Calculated properties

CsTi6Sb8 (P6/mmm); r2SCAN+rVV10; shear modulus 24 GPa; Young's modulus 60 GPa
Pt8Sb (P-3m1), (0001) surface; DFT (r2SCAN); surface energy 1.03 J/m²